Computed values

We ran r2SCAN on Mg<sub>2</sub>Pd<sub>3</sub>Al (P-3m1) and found that its ΔH<sub>f</sub> is -0.80 eV per atom. We ran r2SCAN on HfTiFeCo (F-43m) and found that its ΔH<sub>f</sub> is -0.27 eV per atom. When La2IrSn4 (Amm2) is calculated with r2SCAN, the ΔH<sub>f</sub> is -0.73 eV per atom. We ran r²SCAN+rVV10 on C4H14Br2N2O (C2/c) and found that its ΔH<sub>f</sub> is -0.41 eV per atom. When RbCe<sub>2</sub>AgSe<sub>4</sub> (Cmcm) is calculated with r²SCAN+rVV10, the ΔH<sub>f</sub> is -1.74 eV per atom. When KYTeSe (R3m) is calculated with r²SCAN+rVV10, the ΔH<sub>f</sub> is -1.85 eV per atom. When LiBrF<sub>4</sub> (C2/c) is calculated with r2SCAN, the ΔH<sub>f</sub> is -1.69 eV per atom. We ran r2SCAN on SrPdScSe<sub>3</sub> (Cmcm) and found that its ΔH<sub>f</sub> is -1.58 eV per atom. When Ba<sub>2</sub>SrCaCu (P4/mmm) is calculated with r2SCAN, the ΔH<sub>f</sub> is 0.03 eV per atom. When Y3NiRu2 (P4/mmm) is calculated with r2SCAN, the ΔH<sub>f</sub> is -0.34 eV per atom. We ran r2SCAN on Zr<sub>5</sub>PtSb<sub>3</sub> (P6<sub>3</sub>/mcm) and found that its ΔH<sub>f</sub> is -0.92 eV per atom. We ran r2SCAN on SrYPt<sub>2</sub> (P4/mmm) and found that its ΔH<sub>f</sub> is -1.09 eV per atom.